DFT results

When GaInAsSb in P3m1 is calculated with LDA, the formation energy from the elements is -0.16 eV atom⁻¹.
When Ga3Ni in P42/mnm is calculated with HSE06, the formation energy from the elements is -0.23 eV atom⁻¹.
When Ni3Co4Fe3 in P3m1 is calculated with PBEsol (remark: doubtful), the formation energy from the elements is 0.01 eV atom⁻¹.
When Ca2SrBaS8 in P422 is calculated with r2SCAN, the formation energy from the elements is -1.60 eV atom⁻¹.
Experiment gives CaC2 (α) a formation enthalpy of -0.217 eV/atom (298 K). When CaC2 (calcium carbide) in P42/mnm is calculated with HSE06 (remark: doubtful: it includes the strain energy of another functional's geometry), the formation energy from the elements is -0.01 eV atom⁻¹.
When Ti3PO2 in P-3m1 is calculated with OFR2, the formation energy from the elements is -1.89 eV atom⁻¹.
We ran LDA on C18H14O2S2 in P-1 (remark: doubtful: it includes the strain energy of another functional's geometry) and found that its formation energy from the elements is -0.06 eV atom⁻¹.
When Ga2Ta5C3 in R-3m is calculated with r2SCAN, the formation energy from the elements is -0.63 eV atom⁻¹.
In experiments on SiO2 (α quartz, P3121), the formation enthalpy is -911 kJ/mol, or -3.15 eV/atom (298.15 K). When fluorite-type silica is calculated with rSCAN (remark: doubtful: it includes the strain energy of another functional's geometry), the formation energy from the elements is -1.64 eV atom⁻¹.
When SnSr2H8 in C2/m is calculated with r2SCAN, the formation energy from the elements is -0.18 eV atom⁻¹.
When MoCrNb2 in P4/mmm is calculated with MACE-MPA-0 (machine-learned potential), the formation energy from the elements is -0.01 eV atom⁻¹.
We ran WC on Ta3Bi4LiO14 in C2/c (remark: doubtful: it includes the strain energy of another functional's geometry) and found that its formation energy from the elements is -2.18 eV atom⁻¹.
Experiment gives LiH2OCl (tetragonal) a formation enthalpy of -712.3 kJ/mol (298 K). We ran HSE06 on LiH2OCl in Pmma and found that its formation energy from the elements is -1.43 eV atom⁻¹.
We ran r2SCAN on In8Co2CaSr in Pmm2 and found that its formation energy from the elements is -0.26 eV atom⁻¹.
When Ga2ZnS2TeSe in P1 is calculated with rMS-RPBEl (remark: doubtful: it includes the strain energy of another functional's geometry), the formation energy from the elements is -0.54 eV atom⁻¹.
When Pd3YbB2 in P6/mmm is calculated with PBEsol (remark: doubtful: two programs disagree under PBEsol), the formation energy from the elements is -0.51 eV atom⁻¹.